Computed values

Within PBEsol, randomly placed W vacancies in tungsten disilicide (space group I4/mmm) (12.2 per 100 lattice sites, or 37% of the W sites) (remark: many defects may have changed form on relaxing; a cell changed shape, which a film might not allow) is found to have a shortest distance from W to the nearest W of 3.03 Å, a shortest distance from W to the nearest Si of 2.46 Å and a shortest distance from Si to the nearest Si of 2.24 Å.